Simulation summary

compound; space group; case; functional; remark; result
Zn2SnS4; I-4; -; r²SCAN; -; heat of formation -0.73 eV/atom
cubic Na3PSe4; I-43m; -; HSE06; -; theoretical E_gap 2.01 eV
BaYSb; I4/mmm; without spin polarization; r²SCAN; -; incompressibility 36 GPa
PtIn5; I4/mcm; without spin polarization; r²SCAN+rVV10; -; heat of formation -0.27 eV/atom
CaTb3Mn4O12; Pm; -; r²SCAN; 4f levels left out; theoretical E_gap 0.00 eV
Ca2FeRhO6; P2_1/c; double counting: fixed, bands: pbesol, kelvin: 600; PBEsol+DMFT at 600 K with a fixed double counting; -; minimum of the magnetic-ion character at the VBM and at the CBM (DMFT, 0 if gapless or if the gap is set by a wide band) 0.00 %
(310) antiperovskite Mn3RhN surface; Pm-3m; -; r²SCAN; -; surface energy 1.79 J/m^2
Fe5Ge; P4/mmm; -; r²SCAN; -; cell volume per atom 12.1 Å³/atom
CoAlF5; Immm; -; HSE06; -; magnetic moment per atom 0.00 Bohr magnetons per atom
(120) AgInI4 surface; P2/c; -; r²SCAN+rVV10; -; surface energy 0.23 J/m^2
wurtz-stannite Cu2CdSiSe4; -; -; HSE06; -; theoretical E_gap 1.58 eV
(121) Ba2Sb2O7 surface; Imma; -; r²SCAN; may be polar; surface energy 1.23 J/m^2